Ca2AlGa7 [C222] was studied in HISS (remark: doubtful: it includes the strain energy of another functional's geometry), where its excess enthalpy over a mechanical mixture of I4/mmm CaAl<sub>4</sub> and I4/mmm CaGa<sub>4</sub> equals -15.29 meV/atom.

Within DFT-PBEsol, ordered CaAl<sub>3.5</sub>Ga<sub>0.5</sub> [C222, orthorhombic] (remark: doubtful: the cell and its end members may not have kept one structure) is found to have an excess enthalpy over a mechanical mixture of I4/mmm CaAl<sub>4</sub> and I4/mmm CaGa<sub>4</sub> of 8.044 meV/atom.

Within MS-PBEl, ordered CaAl<sub>1.5</sub>Ga<sub>2.5</sub> [C222, orthorhombic] (remark: doubtful: it includes the strain energy of another functional's geometry) is found to have an excess enthalpy over a mechanical mixture of I4/mmm CaAl<sub>4</sub> and I4/mmm CaGa<sub>4</sub> of -37.94 meV/atom.